Computed values

| formula | symmetry | case | method | surface energy [J/m2] |
|---|---|---|---|---|
| MnNiSi (manganese nickel silicide) | Pnma | (013)-oriented surface | r2SCAN | 2.05 |
| Sc$_3$GeS$_2$ | Immm | (010)-oriented surface | r2SCAN | 0.75 |
| Ca2MnSnO6 | P21/c | (001) surface | r²SCAN+U | 1.41 |
| RbFe(CO$_3$)(SeO$_3$) | R3 | (01-12)-oriented surface | r²SCAN+U+rVV10 | 0.42 |
| Ca2ZnGe2O7 | P-421m | (101) surface | r2SCAN | 0.85 |
| calcium scandate (CaSc$_2$O$_4$) | Fd-3m | (311)-oriented surface | r2SCAN | 1.37 |
| Sr$_2$Pd$_6$Si (strontium palladium silicide) | R-3m | (0001)-oriented surface | r2SCAN | 1.13 |
| Ti$_4$Os$_2$O (titanium osmium oxide) | Fd-3m | (331)-oriented surface | r2SCAN | 2.43 |
| Ca$_2$MgSn$_3$Te$_6$ (calcium magnesium tin telluride) | P-3m1 | (0001)-oriented surface | r²SCAN+rVV10 | 0.42 |
| Ba$_2$CdSeO$_6$ | Fm-3m | (111)-oriented surface | r2SCAN | 1.11 |
| GaTa$_3$Se$_6$ (gallium tantalum selenide) | P6$_3$22 | (0001)-oriented surface | r2SCAN | 0.06 |
| Sr3La2Pb3 | P63/mcm | (10-10) surface | r2SCAN | 0.70 |
| zinc tin nitride (ZnSnN$_2$) | Pmc2$_1$ | (010)-oriented surface | r2SCAN | 0.99 |
| Rh2TiSn | I4/mmm | (114) surface | PBEsol | 1.96 |
| Ta$_5$GaSi$_3$ (tantalum gallium silicide) | Pnma | (001)-oriented surface | r2SCAN | 2.14 |
| CdZn$_2$Sn$_3$N$_6$ (cadmium zinc tin nitride) | Pna2$_1$ | (201)-oriented surface | r²SCAN+rVV10 | 1.76 |